Formula & Symmetry & Theory & Result \\
\hline
La6TcO12 & R-3 & HSE & computed E$_{g}$^dir 1.67 eV \\
Na4Pd3RhO8 & C2/m & r²SCAN & E$_{form}$ -1.13 eV per atom \\
Zr$_{4}$CoGe & No. 124 & r²SCAN & plasma energy 2.44 eV; rms Fermi velocity ⟨v_F²⟩^(1/2) 2.19 ×10⁵ m/s; product of electrical resistivity ρ and carrier mean free path λ 21.1 ×10⁻¹⁶ Ω m²; ħω_p,min 2.16 eV; largest principal plasma frequency 2.92 eV; electrical resistivity times electron mean free path (ρ·λ) for transport along the best axis 16.2 ×10⁻¹⁶ Ω m² \\
SrHgSn & No. 186 & r²SCAN & Hg–Sn nearest-neighbor distance 2.92 Å; Sr–Hg nearest-neighbor distance 3.32 Å \\
In$_{4}$SbSe$_{3}$ & No. 139 & r2SCAN+rVV10 & elastic tensor component C$_{11}$ 104 GPa; elastic tensor component C$_{12}$ 38.1 GPa; elastic tensor component C$_{13}$ 36.4 GPa; elastic tensor component C$_{33}$ 120 GPa; elastic tensor component C$_{44}$ 21.4 GPa; elastic tensor component C$_{66}$ 21.1 GPa \\
CaAu$_{2}$Zn$_{2}$ & No. 139 & r²SCAN & average Bader charge of Ca 1.49 e; average Bader charge of Au -0.93 e; average Bader charge of Zn 0.18 e \\
TiRhPdGa & I-4m2 & r²SCAN & V$_{zz}$(Ti) -0.69 ×10²¹ V/m²; η$_{Q}$(Ti) 0.00; absolute value of the nuclear quadrupole coupling constant of titanium 4.12 MHz; highest pure quadrupole resonance frequency of titanium 0.883 MHz; V$_{zz}$(Rh) -2.81 ×10²¹ V/m²; η$_{Q}$(Rh) 0.00 \\
Cs$_{13}$Nb$_{2}$In$_{6}$As$_{10}$ & No. 2 & r2SCAN+rVV10 & average electron effective mass 5.90 m0 \\
Ti$_{4}$CoRh & No. 123 & r²SCAN & E$_{form}$ -0.46 eV per atom \\
CsScVI$_{6}$ & No. 149 & r2SCAN+U+rVV10 & computed band gap E$_{g}$ 2.06 eV \\
C$_{10}$H$_{20}$N$_{4}$O$_{6}$ & No. 14 & r2SCAN+rVV10 & number of electrons in occupied 2p states per N atom 3.6; occupied N 2p band center relative to the valence band maximum -4.69 eV \\
HfNCl (hafnium chloronitride) & No. 166 & r2SCAN+rVV10 shifted to the HSE06 gap & direct absorption onset at α = 1 μm⁻¹ 4.47 eV; computed absorption onset relative to the band gap 1.27 eV; direct absorption onset at α = 10 μm⁻¹ 4.70 eV; α$_{dir}$(589 nm) 0.00 per μm; ideal solar conversion efficiency of a 0.5 micron thick PV cell without phonon-assisted absorption 0.1 % \\
Ag$_{3}$SF$_{6}$ & No. 36 & r2SCAN+rVV10 & shear modulus μ 7.2 GPa; elastic modulus (E) 20.2 GPa; Poisson's ratio 0.40; ρ$_{calc}$ 5.40 g/cm3; bulk modulus (K) 32.1 GPa; elastic anisotropy index Aᵁ 6.0 \\
Tl2NpBr2Cl4 & C2/m & r2SCAN+rVV10 & hole effective mass along [001] 6.1 m0; m$_{h}$* normal to the bc plane 11 m0; m$_{h}$* along b 24 m0 \\
Rh$_{4}$In$_{3}$Al & No. 123 & r²SCAN & E$_{form}$ -0.66 eV per atom \\
C14H16FeN2O6 & P21/c & r2SCAN+rVV10 & average electron effective mass 13.00 m0 \\